InGaPAs (Pmm2), (010) surface, 18.3 Å film; DFT-r2SCAN; electron affinity (EA) 4.21 eV
SrPtZn (Pnma), (010) surface, 6.7 Å film; r²SCAN+SOC; work function Φ 3.19 eV
GaAgSc2 (P4/mmm), (110) slab, 11.7 Å thick film; PET-OMAD-S (machine-learned potential); E_surf 1.20 J/m2
Cu6Al (R-3m); BEEF-vdW; near-Fermi-level density of states (DOS, window half-width ≈ 0.2 eV) 0.300 states/eV per atom
MnLi2F5 (C2/c), neutral interstitial Li, 32 atoms per supercell; DFT-r2SCAN; net spin magnetic moment per cell 1 μ_B; largest local spin magnetic moment μ_spin 4.301 μ_B
ZnRu2W (Fm-3m), neutral Zn on the W site, 32 atoms per supercell; DFT-PBEsol; near-Fermi-level density of states (DOS, window half-width ≈ 0.4 eV) 0.404 states/eV per atom
Al8Fe5 (I-43m), Sc substitutional on Fe (12-fold site), 1-in-10 replacement; DFT-PBEsol; near-Fermi-level density of states (DOS, window half-width ≈ 0.4 eV) 0.632 states/eV per atom; spin polarisation in the vicinity of the Fermi level -24.28 %; net spin magnetic moment per cell 9.171 μ_B; largest local spin magnetic moment μ_spin 1.502 μ_B
Y4O2IBr3 (Cm); rev-vdW-DF2; calculated band gap E_g 0.00 eV